Computed values

* NiSi2 (fluorite, C1), Σ11 (113)[1-10] symmetric tilt GB, B on Si site, one solute atom per 0.72 nm²: DFT-PBEsol (remark: not checked against measurements; the solute relaxes over 1 Å off that site) energy change on moving the solute from a substitutional site in bulk NiSi2 to the most stable segregation site -0.90 eV